Task: estimate the LDA on r2SCAN+rVV10 geometries result for a free-standing wurtzite (P6_3mc) AlN(0001) slab with 7 cation layers (2×2 cell, 3 pairs of OH⁻ (+ face) and H⁺ (− face), 1 Al → Ga per 33 Å² cell, dopants mid-film in the middle layers) (remark: not checked against measurements).
Answer: solution energy (taking up wurtzite GaN and giving off wurtzite AlN) 0.008 eV per Ga